Simulation summary

DFT (r2SCAN) predicts that v(Ba)× (3-fold site) in monoclinic ZnBa2AsSb (space group P2_1/m) (30-atom host supercell, chemical potentials taken from the elemental phases) has a formation energy of 4.94 eV.